Simulation summary

r2SCAN+D3(BJ)-ATM predicts that strontium gallium sulfide (SrGa₂S₄) (I422, No. 97) has a formation enthalpy of -1.42 eV/atom.

DFT-PBEsol predicts that beryllium zinc selenide (Be₂Zn₃Se₅) (R3m, No. 160) has a formation enthalpy of -0.68 eV/atom.

DFT-PBEsol predicts that AlAsBSb (R3m, No. 160) has a formation enthalpy of 0.37 eV/atom.

DFT-PBEsol predicts that BrI₂LiNa₂ (Cmcm, No. 63) has a formation enthalpy of -1.47 eV/atom.

DFT-r2SCAN predicts that O₅SSrTa₂ (Cm, No. 8) has a formation enthalpy of -2.94 eV/atom.

DFT-PBEsol predicts that intermetallic TiNi (Pnma, No. 62) has a formation enthalpy of -0.42 eV/atom. When TiNi (phase not stated) is measured, the formation enthalpy is -67 kJ/mol (298 K).

BEEF-vdW predicts that PdCu3 (I4/mmm) (remark: doubtful: it includes the strain energy of another functional's geometry) has a formation enthalpy of -0.07 eV/atom.

DFT-PBEsol gives Sr2LaNi (P4mm) a formation enthalpy of 0.01 eV/atom.